First-principles data

At the MGGAC level, NbGaO4 [I-4] shows a calculated max. energy gap near EF of 5.904 eV and a calculated gap between the highest occupied and lowest unoccupied levels of 5.904 eV.

According to CAM-B3LYP, Cu2ZnIn2S5 [P1] has a calculated max. energy gap near EF of 3.913 eV and a calculated gap between the highest occupied and lowest unoccupied levels of 3.913 eV.

According to DFT-HSE06, Cl substituting for O in LaLuCu2O2Se2 [P4mm] (1 in 8) has a calculated max. energy gap near EF of 1.772 eV and a calculated gap between the highest occupied and lowest unoccupied levels of 0.000 eV.

At the DFT-HSE06 level, Br substituting for Te (site 1 of 6) in Mg2HgZn3Te6 [P3m1] (1 in 18) shows a calculated max. energy gap near EF of 0.825 eV and a calculated gap between the highest occupied and lowest unoccupied levels of 0.000 eV.